{"compound": "Y2ScZr3N6", "space_group": "C2/m, no. 12", "system": "neutral vacant N site (site 2 of 2), 36-atom supercell", "method": "DFT-r2SCAN", "density of states within about 0.4 eV of the Fermi level [states/eV per atom]": 0.240}
{"compound": "Ga8Te4Se3S", "space_group": "P1, no. 1", "system": "Cd-for-Ga substitution (site 3 of 8), substituted fraction x = 1/16", "method": "rVV10", "lattice constant a [Å]": 4.024, "lattice constant b [Å]": 6.946, "lattice constant c [Å]": 16.70, "mean distance from the doped site to its 4 nearest neighbours [Å]": 2.657, "change in volume per atom [%]": 0.075}
{"compound": "pyrochlore In2Si2O7", "method": "B1WC", "calculated widest gap near the Fermi level [eV]": 3.457, "calculated gap between filled and empty levels [eV]": 3.457}
{"compound": "NiCr2O4", "space_group": "I41/amd, no. 141", "system": "Pt-for-Ni substitution, substituted fraction x = 1/4", "method": "DFT-r2SCAN", "density of states within about 0.4 eV of the Fermi level [states/eV per atom]": 0.235, "spin polarisation near the Fermi level [%]": -24.94, "net spin moment of the cell [μB]": 27.65, "largest spin moment on one atom [μB]": 2.566}